ScIrIn2 intermetallic in Cmcm, no. 63
functional: r2SCAN meta-GGA
number of electrons in occupied 5p states per In atom: 2.2
centroid of the occupied In 5p PDOS (EF = 0): -3.38 eV